At the rev-vdW-DF2 level, Si-terminated tetragonal WSi2(112) with subsurface interstitial S (S areal density 1.2 nm⁻², energetically preferred site between 2.15 and 4.3 Å deep) (remark: metastable, as a structure with a displaced host atom lies over 1 eV lower) shows a ν_min(S) (lowest of 3 modes, fixed host) of 294 cm⁻¹, a S local vibrational mode (LVM) frequency, middle of three, host frozen of 377 cm⁻¹ and a frequency ν of the stiffest of the three localized S modes with the host held fixed of 508 cm⁻¹. At the DFT (r2SCAN) level, a single S atom inserted into amorphous Ru50Ta50 (in one cell, at the highest saddle of the easiest endless path, with nearby atoms Ru 2.30, Ta 2.32, Ta 2.34, Ta 2.41, Ru 2.64, Ta 2.66, Ta 2.89 Å away) (remark: a learned potential made the glass; no mode is imaginary here, as the unstable one also moves the host) shows a sulfur vibrational wavenumber in the fixed host (lowest of three modes) of 145 cm⁻¹, a vibrational wavenumber of S in the frozen host (intermediate of three modes) of 350 cm⁻¹ and a frequency of the highest of three localized S vibrations with the host held fixed of 465 cm⁻¹.